First-principles data

1. MnRhPdSn (space group I-4m2, tetragonal): r2SCAN energy of formation -0.5 eV/atom
2. AgInCr₄S₈ thiospinel: r2SCAN elastic constant (C11) 121 GPa, elastic constant (C12) 72.0 GPa, elastic constant (C44) 44.4 GPa
3. Cs₂RbTl₃Cl₆ (space group C2/m, monoclinic): r2SCAN+rVV10 shifted to the HSE06 gap refractive index at long wavelengths 1.80, electronic permittivity 3.23, refractive index at 589 nm 1.84, birefringence at long wavelengths 0.013, birefringence at 589 nm 0.014, Abbe number 27
4. C₁₆H₁₆O₅ (space group P2₁, monoclinic): r2SCAN+rVV10 mean Bader charge (C) 0.25 e, mean Bader charge (H) 0.12 e, mean Bader charge (O) -1.20 e
5. Mg₃Rh₅ (space group Cmmm, orthorhombic): r2SCAN plasma frequency 2.85 eV, rms Fermi velocity 2.11 ×10⁵ m/s, resistivity times mean free path 14.9 ×10⁻¹⁶ Ω m², lowest plasma frequency 2.48 eV, highest plasma frequency 3.15 eV, resistivity times mean free path along best axis 13.3 ×10⁻¹⁶ Ω m²
6. PmSmO2Cl2 (space group P4mm): r2SCAN electrons per atom (filled shells, Pm 5d) 1.3, band centre from the valence band top (filled shells, Pm 5d) -2.06 eV, electrons per atom (filled shells, Sm 5d) 1.2, band centre from the valence band top (filled shells, Sm 5d) -2.06 eV, electrons per atom (filled shells, O 2p) 4.8, band centre from the valence band top (filled shells, O 2p) -1.24 eV
7. MgBeO₂ (space group Pna2₁, orthorhombic): GW (G₀W₀@r2SCAN) calculated least direct gap 8.09 eV, quasiparticle weight at valence top 0.81, quasiparticle weight at conduction bottom 0.86
8. Hg₃(AsO₄)₂ (space group P2₁/c, monoclinic): r2SCAN electron mass (at 5° from the normal to the ab plane) 0.33 m_e, electron mass (along b) 0.36 m_e, electron mass (at 5° from a) 0.51 m_e
9. SrCu₅P₃ (space group Cmcm, orthorhombic): r2SCAN states at the Fermi level 0.35 per eV per atom
10. Gd₂YMg₃Rh₂Cu (space group Amm2, orthorhombic): r2SCAN resistivity times mean free path along worst axis 27.9 ×10⁻¹⁶ Ω m², spin polarisation of current -8 %
11. Li₃PuTi₂Se₆ (space group C2/m, monoclinic): r2SCAN nearest neighbours (Li–Se) 2.64 Å, nearest neighbours (Ti–Se) 2.64 Å, nearest neighbours (Pu–Se) 2.86 Å
12. CsYbCl₃ (space group Pm-3m, cubic): r2SCAN+rVV10 mean Bader basin volume (Cs) 39.1 Å³, mean Bader basin volume (Yb) 15.6 Å³, mean Bader basin volume (Cl) 33.1 Å³
13. V3SBr6Cl (space group Cm): r2SCAN+U+rVV10 energy above hull 32 meV/atom, density 4.24 g/cm³
14. tetragonal WSi₂ (space group I4/mmm, tetragonal): r2SCAN field gradient Vzz (W) -17.8 ×10²¹ V/m², field gradient's asymmetry (W) 0.00, field gradient Vzz (Si) -1.00 ×10²¹ V/m², field gradient's asymmetry (Si) 0.00
15. La₂PdPt₄Ge₃ (space group P-4m2, tetragonal): r2SCAN electrons per atom (filled shells, Pt 5d) 9.0, band centre from the Fermi level (filled shells, Pt 5d) -3.69 eV, electrons per atom (filled shells, Ge 4s) 1.4, band centre from the Fermi level (filled shells, Ge 4s) -9.19 eV, electrons per atom (filled shells, Ge 4p) 2.8, band centre from the Fermi level (filled shells, Ge 4p) -3.80 eV
16. BiO₂ (space group Pnna, orthorhombic): HSE06 calculated band gap 2.2 eV; vs experiment: BiO2 (monoclinic, C2/c): optical gap 2.0 eV (powder, UV-Vis diffuse reflectance)
17. BaAuZn2Al (space group Imm2): r2SCAN states at Fermi level with spin-orbit coupling 0.53 per eV per atom
18. Sc6C2PS3 (space group C2/m): r2SCAN nearest neighbours (Sc–C) 2.36 Å, nearest neighbours (Sc–P) 2.55 Å, nearest neighbours (Sc–S) 2.55 Å
19. Au2GeBi (space group Pmmn): r2SCAN interband ε2 (0.5 eV) 107, interband ε2 (0.75 eV) 61, interband ε2 (1 eV) 40, interband ε2 (1.25 eV) 29, interband ε2 (1.5 eV) 24, interband ε2 (2 eV) 20
20. Rb6Au4F (space group P4/mnc): r2SCAN states at the Fermi level 0.35 per eV per atom
21. ZrPtAuIn (space group F-43m, cubic): r2SCAN electrons per atom (filled shells, In 5s) 1.2, band centre from the Fermi level (filled shells, In 5s) -6.63 eV, electrons per atom (filled shells, In 5p) 2.5, band centre from the Fermi level (filled shells, In 5p) -3.69 eV
22. Sr2MgAu4Zn3 (space group P-4m2): r2SCAN elastic constant (C11) 88.5 GPa, elastic constant (C12) 45.0 GPa, elastic constant (C13) 65.4 GPa, elastic constant (C33) 83.2 GPa, elastic constant (C44) 21.6 GPa, elastic constant (C66) 11.7 GPa
23. Sr₂Mo₂N₅ (space group Pmm2, orthorhombic): r2SCAN unscreened plasma energy of free electrons 2.16 eV, least unscreened plasma energy over polarisations 1.75 eV, lowest plasmon 0.96 eV, width of clear window above plasmon 0.00 eV, sunlight absorbed by an opaque piece 72 %, daylight through a 10 nm film 58 %
24. MgNi₄CoO₈ (space group P-1, triclinic): r2SCAN+U energy of formation -1.4 eV/atom